Computed values

At the GGA-PBEsol level, a monolayer of Al2S2Se adopting the α-In2Se3 structure, layer sequence Se–Al–S–Al–S from top to bottom (relaxed from a polar start, fourfold metal below and sixfold above) (remark: not checked against measurements) shows a calculated electronic band gap of 1.02 eV.

At the r²SCAN+rVV10//rev-vdW-DF2 level, Ta(CH3OH)(CH3O)4(NH)* dissociation into Ta(CH3O)4(NH)* + CH3OH* on the nitrogen-terminated (10-11) surface of ε-TaN (remark: the same calculation in rev-vdW-DF2 missed its lab check; an earlier saddle may be higher; no saddle was found on the path) shows a forward barrier on the proposed reaction coordinate, measured from the adsorbed reactant of 0.02 eV.

At the r²SCAN level, brittle cleavage parallel to the (311) crystallographic plane of Ru (ruthenium) in #225 (remark: this method missed its lab check; r2SCAN probably overstates the clean faces' magnetism; leaves out plastic flow and lattice trapping) shows a lowest mode-I Griffith critical stress intensity K_G among all crack-front directions of 1.79 MPa m^0.5 and a maximum Griffith mode-I fracture toughness over crack-front directions of 1.84 MPa m^0.5.

At the optB88-vdW//rev-vdW-DF2 level, the surface reaction Al(N(CH3)2)(Me-amd)(ads) → Al(Me-amd)(ads) + N(CH3)2(ads) on RuAl(110) (Al/Ru termination) (Me-amd: N,N'-dimethylacetamidinate) (remark: this method puts whole depositions too far uphill) shows a reaction energy for separately adsorbed reactants and products of 0.53 eV.

According to r²SCAN-D4//ωB97X-D3(BJ), the gas-phase ion-pair formation e⁻ + SnH(NMe2)2 → SnH(NMe2)⁻ + NMe2⁺ (rearranged) + e⁻ (remark: not checked against measurements) has a thermochemical threshold E_th(0 K) of 6.28 eV.

At the rev-vdW-DF2 level, SiF3 adsorbate on RuSi(110) in the CsCl structure, terminated by both Ru and Si, carrying 3.1 preadsorbed Cl per nm² (0.97 nm² cell) (remark: this method missed its lab check on clean surfaces) shows a ΔE_form with HF, SiH4 and H2 gases as the energy reference of -4.91 eV and an adsorption energy difference from the bare surface (positive if weaker) of -0.07 eV.

According to RPBE//r²SCAN+rVV10, the reaction La(NH2)2* + Cl* + NH3(g) → La(NH2)3* + HCl(g) at a top La atom (originally bonded to 8 Cl) on LaCl3(10-10) slab (1.96 nm² cell) (remark: not checked against measurements; a state may be metastable) has a reaction energy for uptake of the ligand of 1.59 eV.

At the r²SCAN level, ZrSi2 in Cmcm (C49 structure, axes c < a < b, in tension along [001], other stresses relaxed) shows a strain energy at 1% tensile strain of 1.3 meV atom⁻¹, a strain energy at 2.5% tensile strain of 8.0 meV atom⁻¹, a strain energy at 5% tensile strain of 31.0 meV atom⁻¹ and a strain energy at 7.5% tensile strain of 65.8 meV atom⁻¹.